First-principles data

We ran PBEsol on a neutral B interstitial in δ-WN (P-6m2) (36-atom cell) and found that its electronic DOS in a window of about ±0.4 eV centered on the Fermi energy is 0.423 states/eV per atom.